Computed values

Crystal; Symmetry; System; Functional; Remark; Result
V4CrCo; P4/mmm; -; LDA; -; computed band gap 0.00 eV
La6Ir2PtNi; R3; Au on the Pt site, sublattice concentration 1/4; PBEsol; -; substitution energy 0.82 eV
LaCoC; P42/mmc; neutral H interstitial, 24-atom cell; BEEF-vdW; -; near-Fermi-level density of states (DOS, window half-width ≈ 0.4 eV) 0.653 states/eV per atom
BiSb5Se3Te6; P3m1; neutral Bi-on-Se antisite (next to 6 Sb), 45-atom cell, from the pure elements; HSE06+D3(BJ); doubtful: it includes the strain energy of another functional's geometry; formation energy E_f 1.65 eV
Pt6AgSn; P4/mmm; neutral Pt-on-Sn antisite, 32-atom simulation cell; N12; -; near-Fermi-level density of states (DOS, window half-width ≈ 0.4 eV) 0.930 states/eV per atom
TiSn3S6Se2; P-3m1; neutral Ti self-interstitial, relative to the pure elements, supercell of 36 atoms; LDA; doubtful: it includes the strain energy of another functional's geometry; formation energy E_f -2.04 eV
CsInBr3; P-1; (010) surface, 7.5 Å film; PBEsol; -; surface energy per unit area 0.11 J/m^2
Ir2CoAl4; R-3m; (0001) surface, 13.3 Å film; r2SCAN; -; computed band gap 0.00 eV
In5Ga2As7; P1; neutral In-on-As antisite (site 4 of 7), 28-atom cell; HSE06; doubtful: the run may have ended in a false, metastable or unconverged electronic or spin state; "computed ε(lowest unoccupied) − ε(highest occupied) 0.000 eV; net μ_spin per cell 0.000 μ_B; maximum site-projected spin moment 0.000 μ_B"
ilmenite-type sodium manganese trichloride; -; -; MGGAC; -; maximum site-projected spin moment 4.604 μ_B
MgZr2Au3; -; thin (101)-oriented layer, ~12 Å slab cut parallel to {301} of the tetragonal parent structure, with Cu occupying the outermost Au sites; HISS; -; computed band gap 0.00 eV
(11-20) YScCTe surface; P6_3mc; slab thickness = 9.2 Å; r2SCAN; -; ionization energy 4.49 eV
(001) CsTl2NbTe4 surface; I-42m; slab thickness = 9.0 Å; LDA; doubtful: it includes the strain energy of another functional's geometry; surface energy per unit area 0.17 J/m^2
Sn2GeSeTe2; P3m1; neutral vacant Se site (next to 3 Ge and 3 Sn), 48-atom simulation cell; r2SCAN; -; "mean outward NN displacement Δr around the defect -0.103 Å; largest atomic shift in the host crystal 0.276 Å"
Sr3Zn11; Immm; -; r2SCAN; -; ΔEf -0.21 eV atom⁻¹
In2Ga5P4As3; Cm; neutral vacant In site (site 1 of 2), relative to the pure elements, supercell of 28 atoms; PBEsol; -; formation energy E_f 3.38 eV
In8P4As3Sb; P3m1; neutral In interstitial, 48-atom cell, from the pure elements; HSE06; doubtful: it includes the strain energy of another functional's geometry; formation energy E_f 2.32 eV
(001) PdAuBi4 surface; P2_1/c; slab thickness = 10.2 Å; r2SCAN; -; "average nearest-neighbor distance ⟨dNN⟩ 2.754 Å; z_max − z_min of the slab's atomic positions 8.149 Å; shortest interatomic contact 2.721 Å"
(010) Ir2Al8Ge surface; C2/m; slab thickness = 7.1 Å; PBEsol; -; computed band gap 0.00 eV
YCuZnAl2; I4mm; -; BLYP; doubtful: the average over energy may be far from the value at the Fermi level itself, and can even change the other way; near-Fermi-level density of states (DOS, window half-width ≈ 0.4 eV) 0.390 states/eV per atom
(010) VNiGe surface; Pnma; slab thickness = 7.2 Å; HSEsol; -; "near-Fermi-level density of states (DOS, window half-width ≈ 0.2 eV) 0.344 states/eV per atom; spin polarization near EF 13.83 %; maximum site-projected spin moment 2.381 μ_B"
Ba2ScPd4Sn3; P-4m2; neutral Sc-on-Pd antisite (site 3 of 3), 30-atom simulation cell; mTASK; -; near-Fermi-level density of states (DOS, window half-width ≈ 0.4 eV) 0.503 states/eV per atom
(10-10) Fe2Co3Ge surface; P-3m1; slab thickness = 10.3 Å; r²SCAN+rVV10; doubtful: it includes the strain energy of another functional's geometry; surface energy per unit area 2.75 J/m^2
Cd3HgAs8; C222; -; r2SCAN; -; formation energy referenced to the I4122 phases of CdAs2 and HgAs2 3.332 meV/atom